Simulation summary

Task: estimate the r2SCAN meta-GGA result for GaZnAgS3 (space group Cm, No. 8).
Answer: max. EO coefficient r_ij 4.23 pm/V, largest EO figure of merit n³r 64.0 pm/V and largest n³r divided by the dielectric constant along the field 7.11 pm/V